Formula, Symmetry, Theory, Energy separation ΔE to the next valence band [eV]
C₃₂H₃₄B₂N₄O₄, P-1, r²SCAN+rVV10, 0.06
Ca₄V₂O₉, P-3c1, r2SCAN, 0.00
Rb5PaO5, C2/c, r2SCAN, 0.00
C6H18F4GeP2, P21/c, r²SCAN+rVV10, 0.00
PbBi₆PtI₁₂, R-3, r²SCAN+rVV10, 0.34
ScZr3F15, R-3c, r2SCAN, 0.00
C₁₄H₁₈N₂O₅, P-1, r²SCAN+rVV10, 0.00
lithium hexafluoroniobate, R-3, r2SCAN, 0.00
orthorhombic perovskite cadmium hafnate, -, r2SCAN, 0.00
Sc₄N₂Se₃, C2/m, r2SCAN, 0.00
NaAcCl₄, I4₁/amd, r²SCAN+rVV10, 0.22
C4H6ON2S2, P-1, r²SCAN+rVV10, 0.02
Rb4Au2BrCl, P2/m, r²SCAN+rVV10, 0.12
stannite-type AZTS, -, r2SCAN, 0.00
FrLi₂H₃, Cmcm, r2SCAN, 0.00
NaRhSeS, R3m, r2SCAN, 0.21
CsNaSn₂Br₆, R3, r²SCAN+rVV10, 1.88
Cs2TiTeSe2, Cmcm, r²SCAN+rVV10, 0.04
LiBaP, P-6m2, r²SCAN+rVV10, 0.42
Li2TlAlSe4, I-4, r²SCAN+rVV10, 0.00
RbK₂SbCl₆, R3, r²SCAN+rVV10, 1.19
C₃H₁₂N₁₂O₂, P-1, r²SCAN+rVV10, 0.00
C12H20N2O2S, P21, r²SCAN+rVV10, 0.00
SrPtP2O7, Imma, r2SCAN, 1.49